Calculated properties

When tetragonal Ag1 Al1 Zr2(100) surface (I4/mmm, #139) (6.4 Å thick film) is calculated with EAM (force field), the γ_surf is 1.35 J m⁻². We ran hybrid DFT (HSE06) on the (10-10) surface of Ti3Nb3Ge2Si (P-62m) (17.7 Å film) (remark: doubtful: it includes the strain energy of another functional's geometry) and found that its γ_surf is 2.37 J m⁻².